First-principles data

| Crystal | Space group | Case | Theory | a-axis lattice constant [angstrom] | c-axis length [angstrom] | Density [g/cm3] | Average nearest-neighbour interatomic distance [angstrom] | Shortest Bi–neighbor distance in the first coordination shell [angstrom] | Maximum distance from Bi to its first-shell neighbors [angstrom] |
|---|---|---|---|---|---|---|---|---|---|
| BaSrBi | I4/mmm | -2% biaxial strain in the (001) plane | GGA-PBEsol | 4.964 | 18.73 | 6.246 | 3.416 | 3.369 | 3.597 |